At the r2SCAN level, Fe2Ir (space group Cmcm) shows a density of states at the Fermi level of 0.41 per eV per atom.
At the r²SCAN+rVV10 level, monoclinic KTl2RuBr8 (space group P2/m, no. 10) shows a mean K Bader volume of 21.6 Å³, a mean Tl Bader volume of 25.1 Å³, a mean Ru Bader volume of 14.6 Å³ and a mean Br Bader volume of 35.0 Å³.
At the r2SCAN level, orthorhombic Ca2Ag3In5 (space group Cmc2_1, no. 36) shows a Ca-3d N(EF) per eV per Ca atom of 0.35, an Ag-4d N(EF) per eV per Ag atom of 0.045, an In-5s N(EF) per eV per In atom of 0.066 and an In-5p N(EF) per eV per In atom of 0.41.
According to r²SCAN+rVV10, C12H8B2I2 (space group C2/m) has a hole effective mass at 9° from the c* axis of 1.7 m₀, a hole eff. mass (b direction) of 3.1 m₀ and a m* of holes at 9° from the a-axis of 4.5 m₀.